Simulation summary

Crystal & Space group & System & Method & Calculated band gap [eV] \\
\hline
niobium vanadium boride (NbV$_2$B$_3$) & I4/mmm & - & PBEsol & 0.00 \\
ordered NbPSe$_{0.25}$S$_{0.75}$ & C2 & - & PBE & 0.00 \\
mercury(II) sulfide (HgS) & - & (110) slab, ~12 Å thick, outermost S replaced by Te & WC & 0.00 \\
monocalcium silicate (CaSiO$_3$) & R$\bar{3}$c & - & PBE0@PBE & 6.11 \\
ordered In$_{0.5}$Ga$_{0.5}$Se & R3m & - & PBE0@PBE & 1.52 \\
indium aluminum phosphide (InAl$_2$P$_3$) & I$\bar{4}$m2 & (100) surface, thickness t = 4.0 Å & optB88-vdW & 1.96 \\
brucite (MgH$_2$O$_2$) & - & freestanding sheet, 3 ML & PBE+D3 & 4.18 \\
ordered K$_3$AuSi$_{2.5}$Ge$_{1.5}$ & Pm & - & HSE06@PBE & 1.23 \\